Crystal  Space group  Case  Functional  Remark  Ionization energy [eV]  experimental value
Al2 As2 Ga3 P3  Imm2  (100) surface, 5.9 Å slab  GGA-PBEsol  -  5.3  -
orthorhombic ZnGeN2  Pna21  (010) surface, 9.7 Å film  GGA-PBEsol  -  6.0  -
In2 S1 Se1  R3m  sheet, 1 ML  r2SCAN+D3(BJ)  doubtful  6.6  -
wurtzite zinc telluride  -  (10-10) surface, 11.3 Å slab  HSEsol  -  5.8  ZnTe (phase not stated): ionisation energy = 5.76 eV (photothreshold)
Mg1 Se2 Zn1  P6_3mc  (10-10) surface, 10.8 Å slab  HSE06@PBE  -  6.4  -
hexagonal InGaO3  P6_3/mmc  (10-10) surface, 8.6 Å slab  DFT-LDA  -  6.4  -
CdSb (cadmium antimonide)  Pbca  (001) surface, 13.1 Å slab  GGA-PBE  -  4.4  -
Al1 As4 Ga3  Cm  (010) surface, 6.1 Å slab  PBE+D3(BJ)  -  5.0  -